We ran SCAN on NiCo$_3$Si$_8$ (Pm$\bar{3}$m, No. 221) (remark: doubtful: it includes the strain energy of another functional's geometry) and found that its ΔH$_f$ is -0.43 eV/atom.